Formula  Space group  System  Theory  Result
In8Pd6Mg  R-3  -  r2SCAN  wavelength of the reflectance dip 470 nm; R_min at the reflectivity dip 53 %
C8H6BrIN2O3  P-1  -  r²SCAN+rVV10  bulk modulus 15 GPa
Sn3Pt4LaBa2  P-4m2  -  r2SCAN  absolute value of the nuclear quadrupole coupling constant of lanthanum 104 MHz; La NQR frequency ν_NQR (highest line) 22.3 MHz
Bi2La3Te  Immm  -  r²SCAN+rVV10  nearest-neighbour La–Bi distance 3.27 Å; nearest-neighbour La–Te distance 3.29 Å
Ni8Fe2B  Immm  -  r²SCAN + spin-orbit coupling  magnetocrystalline anisotropy energy per unit volume 0.55 MJ/m³; magnetocrystalline energy 0.040 meV per magnetic atom; μ₀H_K 1.4 T; magnetic hardness parameter κ 0.82; theoretical limit of the magnetic energy product (BH)_max 203 kJ/m³; total spin magnetisation (μ₀M_spin) 1.01 T
Ni4Pu  C2/m  -  r2SCAN  N(E_F) with SOC 0.96 per eV per atom
Ca2Zn3Ge  Fmmm  -  r2SCAN  average net Bader charge per Ca atom 1.37 e; average net Bader charge per Zn atom -0.50 e; average net Bader charge per Ge atom -1.23 e
K3P6N11  P4132  -  r2SCAN  Pugh ratio (K/G) 1.12; speed of longitudinal sound waves 7.20 km/s; transverse sound velocity 4.59 km/s; v_m 5.05 km/s; θ_D 622 K; κ_L,min 1.6 W m⁻¹ K⁻¹
BeLuKTe3  Cmcm  -  r²SCAN+rVV10  energy above the convex hull 42 meV atom⁻¹; cohesion energy 3.98 eV per atom; crystallographic density D_x 5.49 g/cm^3; ΔE_f with SOC -1.151 eV per atom
Cd2Br3Cl  Pm  -  r²SCAN+rVV10  main component V_zz of the EFG tensor at Cl -3.83 ×10²¹ V/m²; η of the EFG at Cl 0.20; absolute value of the nuclear quadrupole coupling constant of chlorine 7.57 MHz; Cl NQR frequency ν_NQR (highest line) 3.81 MHz
Na5NpS5  C2/m  -  r2SCAN  conduction-band effective mass at 23° from the normal to the (001) plane 3.4 m0; electron m* at 3° relative to [10−1] 7.2 m0; m_e* along b 12 m0
PtPd4W  P2/m  -  r2SCAN  unscreened Drude plasma energy 5.08 eV; smallest principal Drude plasma energy ħω_p 3.16 eV; plasmonic quality factor −ε_1/ε_2 at 633 nm 0.31; solar absorptance at zero transmittance 29 %; luminous transmittance T_lum for a 10 nm thin film 14 %; hyperbolic bandwidth 0.00 eV
ThBaBr6  Pmma  -  r²SCAN+rVV10  electron effective mass m* (in-plane) 14 m0; conduction-band density-of-states effective mass 8.1 m0; effective DOS N_c (T = 300 K) 5.8e+20 cm^-3; energy separation to the next conduction band 0.00 eV; effective mass (holes) 3.9 m0; m_h* (∥ layers) 3.2 m0
Li4NiCo3P4O16  Pm  -  r²SCAN+U  volume 10.1 Å³/atom
Mo7V  P4/mmm  -  r2SCAN  mean Bader atomic volume of vanadium 10.8 Å³; mean Bader atomic volume of molybdenum 16.0 Å³
Cu5PtNi2  I4/mmm  -  r2SCAN  electron occupation of the 3d subshell per nickel atom 8.9; Ni 3d-band center vs. E_F (occupied states) -1.39 eV; electron occupation of the 5d subshell per platinum atom 9.3; Pt 5d-band center vs. E_F (occupied states) -3.26 eV; electron occupation of the 3d subshell per copper atom 9.8; Cu 3d-band center vs. E_F (occupied states) -2.70 eV
Au2LaO4  C2/c  -  r2SCAN  stiffness coefficient c46 -8.9 GPa
NbNi15Al4  P4/mmm  -  r2SCAN  average net Bader charge per Nb atom 1.28 e; average net Bader charge per Ni atom -0.62 e; average net Bader charge per Al atom 2.02 e
Np2Sb  P63/mmc  -  r2SCAN  volume-normalised absorption cross-section of a small spherical particle in water over 400–700 nm 11 μm²/μm³; volume-normalised absorption cross-section of a small spherical particle in water over 700–1350 nm 4.2 μm²/μm³
C13H16N2O4  P21  -  r²SCAN+rVV10  ΔH_f -0.26 eV per atom
NpAc6O12  R-3  Np-237 Mossbauer data  r2SCAN  δ(Np) relative to NpAl2 -59 mm/s
SnAuSe2  R-3m  -  r²SCAN+rVV10  unscreened Drude plasma energy 3.28 eV; smallest principal Drude plasma energy ħω_p 2.85 eV; lowest plasmon excitation energy 1.14 eV; interband absorption edge 1.59 eV; transparency bandwidth above the plasmon resonance 0.45 eV; solar absorptance at zero transmittance 68 %
Ca3Ag2InAl6  R-3m  -  r2SCAN  average net Bader charge per Ca atom 1.32 e; average net Bader charge per Ag atom -1.45 e; average net Bader charge per In atom -1.13 e; average net Bader charge per Al atom 0.01 e
AlGa2Ti5  I4/mmm  -  r2SCAN  electron occupation of the 3p subshell per aluminum atom 2.6; Al 3p-band center vs. E_F (occupied states) -2.43 eV